Calculated properties

compound, space group, method, remark, result
BiCrBPTe6, P1, r2SCAN+rVV10, -, volume 29.2 Å³/atom
calcite-type AlBO3, R-3c, derived from r2SCAN and from diffusion Monte Carlo on cohesion (with LDA's fixed nodes), -, cohesive energy per volume by diffusion Monte Carlo 0.834 eV/Å³
ReGa₂N₃, #194, r²SCAN, -, magnetic moment 0.00 μB/atom
Ti₂LiNaH₂F₁₂, #15, GW (G₀W₀@r2SCAN), -, calculated band gap 9.38 eV
ErEuCe₃N₅, #8, r²SCAN, 4f moments left out; the magnetic order is undecided, largest atomic moment 6.48 μB; magnetisation 0.62 T; size of the spin polarisation at Fermi level 79 %; lead of parallel spins over the best other order 3 meV per magnetic atom
In₂Mg₂BaN₄, #12, r²SCAN, -, calculated band gap 1.40 eV
(1 0 0)-oriented Ti₂B₂O₇ surface, #12, r²SCAN, -, surface energy 0.60 J/m2
RuYSiO₆, #163, r²SCAN, -, formation energy -2.51 eV/atom
PtSr₅C₂S₂, #47, r²SCAN, -, density 4.29 g/cm³; energy above competing phases 265 meV/atom; cohesive energy 4.56 eV/atom; states at Fermi level 0.52 per eV per atom
In₃Ge₂, #164, r²SCAN, -, density 6.27 g/cm³; cohesive energy 2.98 eV/atom; states at Fermi level 0.26 per eV per atom
ScNi4Si3, Pmmn, r²SCAN, -, calculated band gap 0.00 eV
AgFe₂Ge, #2, r²SCAN, -, volume 14.3 Å³/atom
Mn₂CsSbBr₂, #16, r²SCAN, -, calculated band gap 0.75 eV
MnTiTe2, P-3m1, r2SCAN+rVV10, -, volume 23.7 Å³/atom
In₂MgCaO₅, #55, r²SCAN, -, formation energy -2.39 eV/atom
Al₃Mn, #136, r²SCAN, -, largest atomic moment 1.95 μB; magnetisation 0.00 T; size of the spin polarisation at Fermi level 0.00 %; lead of parallel spins over the best other order -39 meV per magnetic atom